Computed values

Calculations on C_P in zinc blende BP [F-43m] with r2SCAN with HSE06 band edges + a hydrogenic model with r2SCAN's band mass (remark: this method missed its lab check) yield an E(0/−) - E_VBM of 0.10 eV and an E_CBM - E(0/−) of 1.86 eV. Calculations on the reaction in water with H₂O₂ and Ti(OH)₂(OOH)(NHTi(OH)₃) as reactants and Ti(OH)₂(OOH)₂ and Ti(OH)₃(NH₂) as products (1 mol dm⁻³ in pure water, undissociated forms, no explicit solvent) with PBE0-D3(BJ)/SMD//B3LYP-D4 (remark: checked against only a few measurements) yield a Gibbs free energy of reaction at 25 °C of -47.6 kJ mol⁻¹. Calculations on an O atom (bonded to 3 Ga; 3.14 Å from the defect) at an O vacancy (charge +2; the missing O was bonded to 3 Ga; nearest metals Ga at 1.9 Å, Ga at 2.1 Å, Ga at 2.3 Å, Ga at 3.0 Å and Ga at 3.1 Å) in amorphous Ga₂O₃ (a-Ga₂O₃) with HSE06 on r2SCAN geometries (remark: such values missed their lab check; a learned potential made the glass; includes a lasting rearrangement of the glass) yield a ¹⁷O quadrupole coupling constant (C_Q) of 6.63 MHz. With hybrid DFT (HSE06), we obtain for the Al_Si-N_Si associate in diamond cubic Si [Fd-3m] (minimum-energy configuration at every charge state) a lowest principal value of the defect elastic dipole, q = -1, Fermi energy at the valence-band maximum (expansion positive) of -14.3 eV, a P_2 (principal elastic dipole components ordered P_1 ≤ P_2 ≤ P_3, positive = expansive), q = -1, E_F = E_VBM of -13.4 eV and a maximum principal elastic dipole, charge -1, E_F − E_VBM = 0 (positive for expansion) of 1.4 eV.